We ran DFT-r2SCAN on neutral antisite sodium on the tantalum sublattice (Na_Ta) (site 1 of 2) in NaSr2Ta3O9 (P-3m1) (relative to the pure elements, supercell of 45 atoms) and found that its defect formation energy is -0.2 eV.